r²SCAN on HSE06 geometries run on wurtzite zinc oxide (space group P6₃mc, hexagonal), Ru substitutional on Zn, charge +3, spin 1/2, about Cs symmetry, nucleus: Zn with 4 O at 1.96 to 2.08 Å, 3.42 Å from the atom with the most spin (remark: the isotropic part lacks core polarization) finished: ⁶⁷Zn isotropic hyperfine interaction A_iso = 4.94 MHz, axial hyperfine parameter b(⁶⁷Zn) (where A∥ = a + 2b) = 1.09 MHz
DD-PBE0 on HSE06 geometries run on IGZO (space group P2/m, monoclinic), Li substitutional on Zn, Ga and Zn ordered in rows, charge 0, spin 1/2, about C1 symmetry, nucleus: Zn with 4 O at 1.97 to 2.03 Å, 2.03 Å from the atom with the most spin (remark: the isotropic part lacks core polarization) finished: ⁶⁷Zn isotropic hyperfine interaction A_iso = -13.8 MHz, axial hyperfine parameter b(⁶⁷Zn) (where A∥ = a + 2b) = -0.76 MHz